First-principles data

[PET-MAD-S 1.6+D3(BJ) (machine-learned potential)] Rb2Na2TiSe4 (C222): highest Γ-point phonon frequency of the simulation cell = 346.7 cm-1